First-principles data

LuBi2O4I (space group #123) | r2SCAN with spin–orbit coupling | spin-splitting energy ΔE (VB) 0.00 meV | VB spin-splitting coefficient α 0.00 eV Å | conduction-band spin splitting Δc 0.00 meV | conduction-band spin-splitting coefficient α 0.00 eV Å
LaBiOSe2 (space group #129) | r2SCAN+rVV10 | m* of holes parallel to the (001) plane 0.15 m₀ | hole effective mass along the c axis 21 m₀